First-principles data

Crystal; Symmetry; Case; expt.; Theory; Remark; Result
zinc-blende GaP; F-43m; P on Ga's site; -; r²SCAN with HSE06 band edges; -; "(+/2+) CTL above the VBM 0.89 eV; (+/2+) CTL below the CBM 1.38 eV; (0/+) CTL above the VBM 1.29 eV; (0/+) CTL below the CBM 0.97 eV; (-/0) CTL above the VBM 1.83 eV; (-/0) CTL below the CBM 0.43 eV"
Bi2GeO5; Cmc21, no. 36; vacant Bi site (Va_Bi); -; r²SCAN with HSE06 band edges; further charges may be stable; "(2+/3+) CTL above the VBM 0.38 eV; (2+/3+) CTL below the CBM 3.38 eV; (+/2+) CTL above the VBM 0.75 eV; (+/2+) CTL below the CBM 3.01 eV; (3-/+) CTL above the VBM 1.24 eV; (3-/+) CTL below the CBM 2.52 eV"
Pb9O4Br10; P4/n, no. 85; (0 0 1) surface, terminated by Br (out of 5 Br) over half a layer of Br, 4 Br (out of 5 Br) and 4 Pb, from the bulk band edges; -; HSE06; -; IP 7.29 eV
Bi6SiTe10; R-3m; Te vacancy, site 6c at 0 0 0.18, in the growth that favours it most; -; r²SCAN+rVV10 with HSE06 band edges; "further charges may be stable; By its imaginary polar vibration the perfect crystal would distort at 0 K, and these numbers are for the undistorted form"; formation energy with the Fermi level at midgap 1.33 eV
Ge; -; (1 1 1) surface, terminated by Ge over Ge; work function = 4.8 eV (single crystal, (111) face, p-type); r2SCAN; -; workfunction 4.75 eV
Cd2BeO3; Cmc21, no. 36; Y substituting for Cd (Y_Cd), in the growth that favours it most; -; r²SCAN with HSE06 band edges; further charges may be stable; formation energy with the Fermi level at midgap -0.85 eV
MgSn5Te6; C2/m, no. 12; (1 3 1) surface, terminated by Te over MgSn5Te4, from the bulk band edges; -; r²SCAN+rVV10; -; electron affinity (EA) 3.79 eV
Pu2TeI2; R-3m, no. 166; -; -; r²SCAN+rVV10; -; "magnitude of ms(Pu) with SOC 5.22 Bohr magnetons; net spin magnetic moment including spin–orbit interaction 11.46 μB per formula unit"
Sr2SnO4; Cmce, no. 64; (1 1 0) surface, terminated by O over O and Sr; -; r2SCAN; -; specific surface energy 1.36 J/m2
Heusler Co2TiSn; Fm-3m; (100) surface, ending in half a plane of Co over TiSn; -; r2SCAN; -; outward relaxation of surface Co atoms relative to the slab center -0.23 angstrom
CdTe; -; Cl–vacancy complex (Cl_Te–Va_Cd); -; HSE06; -; "association energy (positive = bound) for (Cl_Te–Va_Cd)^{+} from Cl_Te^{+} + Va_Cd^{0} 0.62 eV; association energy (positive = bound) for (Cl_Te–Va_Cd)^{-} from Cl_Te^{+} + Va_Cd^{2-} 1.07 eV"
La3CoWO6S3; P63/m, no. 176; H interstitial defect (H_i), in the growth that favours it most; -; r²SCAN with HSE06 band edges; further charges may be stable; "energy of formation for net charge +1 with the electron chemical potential at the VBM 0.35 eV; energy of formation for net charge -1 with the electron chemical potential at the VBM 3.21 eV"